Computed values

| Crystal | Symmetry | Theory | Remark | Formation energy [eV/atom] |
|---|---|---|---|---|
| CaAuZn2Sn | I4mm | SG4 | - | -0.40 |
| Ba6Sn2PbGe3 | C2 | vdW-DF2 | doubtful: it includes the strain energy of another functional's geometry | -0.61 |
| K3NaN4F2 | Cm | BEEF-vdW | doubtful: it includes the strain energy of another functional's geometry | -1.17 |
| NbW₄Mo | P3m1, trigonal | DFT-HSE06 | doubtful: it includes the strain energy of another functional's geometry | -0.04 |
| In₅P₂As₂Sb | Imm2, orthorhombic | DFT-r2SCAN | - | -0.32 |
| SrCaAu₂Zn | Imm2, orthorhombic | PET-OMat-S (machine-learned potential) | - | -0.64 |
| YGa3 | Pm-3m | DFT-HSE06 | - | -0.57 |
| Rb2Cu2TeSe | Amm2 | DFT-r2SCAN | - | -0.75 |
| GaAl₄N₅ | Immm, orthorhombic | DFT-r2SCAN | - | -1.24 |
| Hf₂ZrN₄ | C2/m, monoclinic | DFT-PBEsol | - | -1.71 |
| Sr₂Rh | Fm3̄m, cubic | rev-vdW-DF2 | - | -0.14 |
| GeGaAsS | P3m1, trigonal | RPA@r²SCAN | - | -0.43 |
| CsNaMg₂AsP | Imm2, orthorhombic | DFT-PBEsol | - | -0.61 |
| Ti4C2GeSn | P-6m2 | DFT (LDA) | doubtful: it includes the strain energy of another functional's geometry | -0.85 |
| SnGe8C3 | Pmm2 | DFT-HSE06 | - | 0.82 |
| SrMg₂Zn₂ | C2/m, monoclinic | DFT-r2SCAN | - | -0.15 |